Computed values

With r²SCAN, we obtain for LaNiPdP2 (P4/nmm) an enthalpy of formation of -1.10 eV atom⁻¹.

With r²SCAN, we obtain for Ni7Pt4Ge (Cm) an enthalpy of formation of -0.09 eV atom⁻¹.

With r²SCAN, we obtain for Cr3NiPt12 (P4/mmm) an enthalpy of formation of -0.28 eV atom⁻¹.

With r²SCAN+rVV10, we obtain for TeS (P1) an enthalpy of formation of 0.04 eV atom⁻¹.

Calculations on MnPd4Al5 (P4/mmm) with r²SCAN yield an enthalpy of formation of -0.77 eV atom⁻¹.

With r²SCAN, we obtain for Zr5W (Cm) an enthalpy of formation of 0.10 eV atom⁻¹.

With r²SCAN+U, we obtain for Cd2FeNpO6 (P-1) an enthalpy of formation of -2.10 eV atom⁻¹.

Calculations on Y2NiPtBi2 (Pm) with r²SCAN yield an enthalpy of formation of -0.95 eV atom⁻¹.